Calculated properties

| Compound | Space group | System | Functional | Remark | Nuclear quadrupole coupling constant e²qQ/h of ⁶³Cu [MHz] | Electric field gradient asymmetry parameter |
|---|---|---|---|---|---|---|
| monoclinic HfO₂ | P2₁/c | Si-Cu pair (Si(Hf)–Cuᵢ), charge 0, spin 1/2, about C1 symmetry, nucleus: Cu with 5 O at 2.02 to 2.23 Å, 1 Si at 2.16 Å and 2 Hf at 2.71 to 2.81 Å, part of the defect and with the most spin | hybrid DFT (HSE06) | not checked against measurements | -58.2 | 0.25 |